DFT results

| Crystal | Space group | Method | Result |
|---|---|---|---|
| orthorhombic ZnInMoO₄ | Imma | r²SCAN+U | rms displacement along one axis at 0 K (Zn) 0.041 Å; rms displacement along one axis at 0 K (In) 0.033 Å; rms displacement along one axis at 0 K (Mo) 0.032 Å; rms displacement along one axis at 0 K (O) 0.052 Å |
| orthorhombic ZnSnSbP | I2₁2₁2₁ | r²SCAN+rVV10 | rms displacement along one axis at 0 K (Zn) 0.049 Å; rms displacement along one axis at 0 K (Sn) 0.039 Å; rms displacement along one axis at 0 K (Sb) 0.039 Å; rms displacement along one axis at 0 K (P) 0.051 Å |
| rhombohedral TiMoC₂ | R3m | r²SCAN | rms displacement along one axis at 0 K (Ti) 0.035 Å; rms displacement along one axis at 0 K (Mo) 0.027 Å; rms displacement along one axis at 0 K (C) 0.049 Å |
| Ni3P | I-4 | r²SCAN | rms displacement along one axis at 0 K (Ni) 0.042 Å; rms displacement along one axis at 0 K (P) 0.044 Å |